Calculated properties

crystal  symmetry  case  theory  remark  result
rhombohedral K₂NiS₂O₆  R3̄m  -  r²SCAN  -  maximum local spin moment 1.710 μB
CaFeSi2O6  C2/c  -  r²SCAN  -  maximum local spin moment 3.681 μB
AgZnVO4  P4122  -  PBE+U  -  maximum local spin moment 0.000 μB
MnSnSe3  R3  +2% uniaxial strain along [0001]  HSE  -  maximum local spin moment 4.412 μB
cubic Fe₂Ir₂O₇  Fd3̄m  -  r²SCAN  -  maximum local spin moment 4.070 μB
MnGeS2  C2/m  -1% biaxial strain in the (001) plane  GGA-PBE  -  maximum local spin moment 4.181 μB; E_strain 1.468 meV atom⁻¹; mean in-plane stress σ∥ (positive = tensile) -1.156 GPa
monoclinic Ca₅Mn₄O₉  Cm  -  r²SCAN  -  maximum local spin moment 4.530 μB
triclinic HgV₂P₄O₁₄  P1̄  -  GGA-PBE  -  maximum local spin moment 1.401 μB
V4Ru11Ge5  R-3m  -  GGA-PBE  -  maximum local spin moment 0.860 μB
rhombohedral MnCdTe₂  R3m  constrained to the MnHgTe₂ lattice  GGA-PBEsol  -  maximum local spin moment 4.257 μB
cubic La₂TiCoS₆  Fm3̄m  -  HSE  -  maximum local spin moment 1.060 μB
double perovskite Lu₂MnNiO₆  -  -  PBE+U  -  maximum local spin moment 3.150 μB
Cu2RhCoAl4  P4/mmm  -  DFT-LDA  -  maximum local spin moment 0.000 μB
Pb3SnRu2O9  P4/mmm  -  HSE03  -  maximum local spin moment 1.083 μB
cubic cobalt chromite (CoCr₂O₄)  F4̄3m  (111)-plane biaxial strain: -2.25%  SCAN  -  maximum local spin moment 2.859 μB
triclinic Y₆CoBr₁₀  P1̄  -1% uniaxial deformation along [100]  GGA-PBE  doubtful: the cells may differ in a second way, such as a distortion that only some of them made, so their differences needn't come from the stated change  maximum local spin moment 0.091 μB